Simulation summary

- Ca6NbO8 (No. 225): r2SCAN meta-GGA mean phonon frequency 303 cm-1, Debye temperature from the mean phonon frequency 582 K, maximum phonon gap 0 cm-1, zero-point energy (ZPE) 56.4 meV atom⁻¹, cv at 298 K 0.671 J/g·K